[HSE06 (partly with r2SCAN force constants) + T-matrix and Boltzmann transport] zinc-blende ZnSe (F4̄3m), substitutional antimony on the zinc site (SbZn), defects of charge +1 at 1 × 10²⁰ cm⁻³, no scattering by free electrons or holes (remark: the same calculation in r2SCAN missed its lab check on dopants that give free carriers; from a small supercell, whose images affect the defect strongly): mean phonon-defect scattering rate from the mass change alone (0.5 THz) = 0.015 ns⁻¹, mean phonon-defect scattering rate from the mass change alone (1 THz) = 0.44 ns⁻¹, mean phonon-defect scattering rate from the mass change alone (1.5 THz) = 8.5 ns⁻¹, mean phonon-defect scattering rate from the mass change alone (2 THz) = 22 ns⁻¹, mean phonon-defect scattering rate from the mass change alone (3 THz) = 12 ns⁻¹
[r2SCAN + T-matrix and Boltzmann transport] ZB InP, substitutional carbon on the indium site (CIn), 1×10²⁰ cm⁻³ defects in the -1 charge state, C displaced from the lattice site on relaxation, without phonon–carrier scattering (remark: this method missed its lab check on dopants that give free carriers; rough, as its electronic state depends on the k-points): mean phonon-defect scattering rate from the mass change alone (0.5 THz) = 0.039 ns⁻¹, mean phonon-defect scattering rate from the mass change alone (1 THz) = 0.68 ns⁻¹, mean phonon-defect scattering rate from the mass change alone (1.5 THz) = 4.1 ns⁻¹, mean phonon-defect scattering rate from the mass change alone (2 THz) = 17 ns⁻¹, mean phonon-defect scattering rate from the mass change alone (3 THz) = 95 ns⁻¹
[r2SCAN + T-matrix and Boltzmann transport] cubic diamond (C), yttrium at a substitutional site (YC), defects of charge +1 at 1 × 10²⁰ cm⁻³, no scattering by free electrons or holes (remark: this method missed its lab check on dopants that give free carriers; rough, as its electronic state depends on the k-points; rough, as a distortion around the defect is nearly unstable; its structure depends on the supercell's size): mean phonon-defect scattering rate from the mass change alone (4 THz) = 2.7 ns⁻¹, mean phonon-defect scattering rate from the mass change alone (6 THz) = 29 ns⁻¹, mean phonon-defect scattering rate from the mass change alone (8 THz) = 410 ns⁻¹, mean phonon-defect scattering rate from the mass change alone (12 THz) = 160 ns⁻¹, mean phonon-defect scattering rate from the mass change alone (16 THz) = 67 ns⁻¹, mean phonon-defect scattering rate from the mass change alone (24 THz) = 76 ns⁻¹
[HSE06 (partly with r2SCAN force constants) + T-matrix and Boltzmann transport] Ga1 In1 O4 Zn1 (R3m), substitutional iron on the indium site (FeIn), chemically ordered model, uncharged defects at 1E20/cm³, 5 unpaired e⁻ per defect (remark: the same calculation in r2SCAN missed its lab check; leaves out scattering by the defect's spin or reorientation; the real, disordered material conducts heat much less well): mean phonon-defect scattering rate from the mass change alone (3 THz) = 11 ns⁻¹
[PBEsol (partly with r2SCAN force constants) + T-matrix and Boltzmann transport] monoclinic Ga₂O₃, substitutional bromine on the oxygen site (BrO), O site, CN = 3, incl. 2 Ga_oct, q = +1, N_def = 1×10^20 cm^-3, free-carrier scattering omitted (remark: the same calculation in r2SCAN missed its lab check on dopants that give free carriers; the longest shear waves are probably too slow): mean phonon-defect scattering rate from the mass change alone (1 THz) = 0.081 ns⁻¹
[r2SCAN + T-matrix and Boltzmann transport] Ge-I, strontium at a substitutional site (SrGe), charge state -2, off-site Sr (interstitial–vacancy-like), free-carrier scattering neglected, defect concentration 1×10²⁰ cm⁻³ (remark: this method missed its lab check on dopants that give free carriers; rough, as an atom is too loosely held to be harmonic): mean phonon-defect scattering rate from the mass change alone (0.5 THz) = 0.00047 ns⁻¹, mean phonon-defect scattering rate from the mass change alone (1 THz) = 0.0088 ns⁻¹, mean phonon-defect scattering rate from the mass change alone (1.5 THz) = 0.067 ns⁻¹, mean phonon-defect scattering rate from the mass change alone (2 THz) = 0.61 ns⁻¹, mean phonon-defect scattering rate from the mass change alone (3 THz) = 1.2 ns⁻¹, mean phonon-defect scattering rate from the mass change alone (4 THz) = 0.48 ns⁻¹